Calculated properties

formula	system	functional	remark	ETS − E(separated reactants) [eV]	energy barrier with respect to the adsorbed state [eV]	TS energy on the inhibited surface relative to that on the uninhibited surface, each at its best site [eV]
bare W(110)	reaction HfCp(NMe2)3 → C11H22HfN3* + H* (by C-H scission; HfCp(NMe2)3 = (cyclopentadienyl)tris(dimethylamido)hafnium) at a full inhibitor layer of (dimethylamino)dimethyl(octyl)silane (bound by SiMe2(nOct)(NMe2) → SiC11H26N* + CH3*; 1.3 per nm²), 1.48 nm² cell	r2SCAN+rVV10	not checked against measurements; an unconfirmed saddle	0.35	1.30	3.56